DFT results

formula; system; method; remark; result
isomerization of the cyclic adsorbate cyclo[CCHCHCHCCHCHCH]* to ring-opened CHCHCCHCHCHCCH* on Rh(100); -; optB88-vdW//rev-vdW-DF2; the same calculation in rev-vdW-DF2 missed its lab check; forward activation barrier from the adsorbed reactant 0.74 eV
the reaction CH3CH* → CH2CH* + H* on Al-terminated NiAl(100); -; r2SCAN+rVV10//rev-vdW-DF2; the same calculation in rev-vdW-DF2 missed its lab check; forward activation barrier from the adsorbed reactant 0.98 eV
reaction Ru(chd)(CO)3* → Ru(CO)3* + chd* on Ru(10-15) precovered with 5.9 CO per nm²; 1.69 nm² cell, chd: 1,3-cyclohexadiene; rev-vdW-DF2; "this method missed its lab check on clean surfaces' barriers; the barrier may be far too high, as the path may not begin at the reactant's lowest pose; DFT didn't follow the whole path"; forward activation barrier from the adsorbed reactant 1.26 eV
bond scission of adsorbed CF3CO that gives CCF3* and O* on iridium (100); -; rev-vdW-DF2; this method missed its lab check; forward activation barrier from the adsorbed reactant 0.63 eV
the reaction HCl* → Cl* + H* on Si-terminated NbSi2(10-12) precovered with 3.9 SiCl per nm²; 1.53 nm² cell; optB88-vdW//rev-vdW-DF2; the same calculation in rev-vdW-DF2 missed its lab check on clean surfaces' barriers; "forward activation barrier from the adsorbed reactant 0.30 eV; Ea,rev (from separately adsorbed products) 1.10 eV; ETS − E(gas-phase reactant) -0.04 eV"
MoF6* → MoF5* + F* on the Si-terminated tetragonal MoSi2(112) surface with 3.2 N(CH3)2/nm² preadsorbed; in-plane cell area 1.24 nm²; optB88-vdW//rev-vdW-DF2; "the same calculation in rev-vdW-DF2 missed its lab check on clean surfaces' barriers; the saddle is mainly another motion than the bond's breaking"; forward activation barrier from the adsorbed reactant 0.52 eV
bond scission of adsorbed CH3CHOH that gives CH3COH* and H* on platinum (111); -; r2SCAN+rVV10//rev-vdW-DF2; the same calculation in rev-vdW-DF2 missed its lab check; forward activation barrier from the adsorbed reactant 0.42 eV
the reaction Co(acac)2* → Co(CH3C(O)CHC(CH2)O)(acac)* + H* on Co/Si-terminated CoSi(100) precovered with 10.2 H per nm²; 1.56 nm² cell, acac: acetylacetonate; rev-vdW-DF2; this method missed its lab check on clean surfaces' barriers; "forward activation barrier from the adsorbed reactant 1.33 eV; ETS − E(gas-phase reactant) -0.34 eV; transition-state energy relative to that on the clean surface, both referenced to the gas phase 1.95 eV"
reaction Hf(cyclo[C(CH2)CHCHCHCH])(CH3O)(MeCp)(CH3)* → Hf(CH3O)(MeCp)(CH3)* + cyclo[C(CH2)CHCHCHCH]* on Hf/N-terminated HfN(100); -; rev-vdW-DF2; "this method missed its lab check; an adsorbate's ring lies on the surface, and has nearly left its metal; the saddle has no imaginary mode on a rigid slab"; forward activation barrier from the adsorbed reactant 0.42 eV
reaction CH3* → CH2* + H* on Si-terminated NiSi2(111) precovered with 3.5 CH3 per nm²; in-plane cell area 1.15 nm²; RPBE//rev-vdW-DF2; -; "forward activation barrier from the adsorbed reactant 1.83 eV; Ea,rev (from separately adsorbed products) 0.84 eV; transition-state energy relative to that on the clean surface, both referenced to the gas phase -0.01 eV"
the reaction SiH2Cl2* → SiHCl2* + H* on Si-terminated tetragonal WSi2(112) precovered with 14.5 Si per nm²; 1.24 nm² cell; optB88-vdW//rev-vdW-DF2; "the same calculation in rev-vdW-DF2 missed its lab check on clean surfaces' barriers; the surface itself rearranges; the layer rearranges into a lower form than its reference; an adsorbed state may be short-lived; the search may have missed a lower arrangement of the layer"; forward activation barrier from the adsorbed reactant 0.34 eV
reaction Mo(CH2CHCH2)Cp(CO)2* → Mo(CH2CHCH2)(CO)2* + (Cp)* on Mo(321) precovered with 10.8 H per nm²; in-plane cell area 1.67 nm²; rev-vdW-DF2; "this method missed its lab check on clean surfaces' barriers; an adsorbate's ring lies on the surface, and has nearly left its metal; the barrier may be too high, as the path starts above the reactants' lowest state"; forward activation barrier from the adsorbed reactant 0.44 eV